When the third intermediate in the aqueous cleavage of the Ge-O bond of Ge(OH)F2-OSiH3 (a cluster model of SiGe's oxide) by H2O2 (keeping its O-O bond) (3 further explicit waters, etchant at 1 mol/L, associative path; at this point: adduct) is calculated with ωB97M-V/SMD//B3LYP-D4, the Wiberg bond index of the Ge–O bond to the leaving group is 0.60, the charge of the central Ge in Knizia's intrinsic atomic orbital scheme is 1.77 e and the charge of the departing O atom in the intrinsic atomic orbital basis is -0.99 e.